Simulation summary

Calculations on PbSb$_{3}$OSe$_{2}$S$_{2}$F (C2/m) with r2SCAN+rVV10 yield a bulk modulus of 30 GPa. Calculations on Li$_{2}$HgSiSe$_{4}$ (P-42m) with r2SCAN+rVV10 yield a bulk modulus of 40 GPa. Calculations on PbCd(BO$_{3}$)$_{2}$ (R-3) with r2SCAN+rVV10 yield a bulk modulus of 139 GPa. With r2SCAN+rVV10, we obtain for Tl$_{2}$BaSnTe$_{4}$ (Pnma) a bulk modulus of 21 GPa. With r2SCAN+rVV10, we obtain for TiO(NO$_{3}$)$_{2}$ (P2$_{1}$/m) a bulk modulus of 24 GPa. With r2SCAN+rVV10, we obtain for Hg2In4P5Se (Cm) a bulk modulus of 64 GPa. With DFT (r2SCAN), we obtain for BeSiSb$_{2}$ (Pmma) a bulk modulus of 64 GPa. With r2SCAN+U, we obtain for W$_{3}$SbO$_{12}$(NO$_{2}$) (R-3m) a bulk modulus of 134 GPa. With r2SCAN+rVV10, we obtain for KCuS (Pnma) a bulk modulus of 20 GPa. With DFT (r2SCAN), we obtain for Mg$_{2}$Ga (Pnma) a bulk modulus of 49 GPa. Calculations on TiW2Tc (Pmma) with DFT (r2SCAN) yield a bulk modulus of 260 GPa. With DFT (r2SCAN), we obtain for KAsP$_{2}$O$_{7}$ (P-1) a bulk modulus of 16 GPa. Calculations on GdAlWO6 (Pna21) with DFT (r2SCAN) yield a bulk modulus of 189 GPa. With r2SCAN+rVV10, we obtain for TlHg3Cd3SnAs3Se12 (R3) a bulk modulus of 26 GPa. With DFT (r2SCAN), we obtain for TlIn$_{8}$Pb$_{2}$ (I4/mmm) a bulk modulus of 40 GPa. Calculations on KNa$_{2}$PO$_{4}$ (P-42$_{1}$c) with DFT (r2SCAN) yield a bulk modulus of 39 GPa. With DFT (PBEsol), we obtain for NaCaLa(O$_{2}$)F$_{4}$ (Cm) a bulk modulus of 46 GPa. With DFT (r2SCAN), we obtain for GaZr$_{3}$N$_{2}$ (P6$_{3}$/mmc) a bulk modulus of 181 GPa. Calculations on KPrSnTeSe$_{2}$ (P3m1) with r2SCAN+rVV10 yield a bulk modulus of 36 GPa. With DFT (r2SCAN), we obtain for Bi$_{8}$SiF$_{6}$ (P1) a bulk modulus of 21 GPa. With DFT (r2SCAN), we obtain for LaCrOS$_{2}$ (Pnma) a bulk modulus of 97 GPa. With DFT (r2SCAN), we obtain for LiBTe2 (I-42d) a bulk modulus of 43 GPa. With DFT (r2SCAN), we obtain for Pd$_{2}$Si (Pnma) a bulk modulus of 185 GPa. Calculations on Cu$_{2}$Ge$_{3}$As$_{2}$Te$_{2}$ (Imm2) with r2SCAN+rVV10 yield a bulk modulus of 66 GPa.